Within mBEEF, Ca2FeRu3Si2P2 (Ima2) is found to have a density of states within about 0.4 eV of the Fermi level of 0.485 states/eV per atom.

Within rVV10, Ti6NbAl5 (Cmmm) is found to have a density of states within about 0.4 eV of the Fermi level of 0.898 states/eV per atom.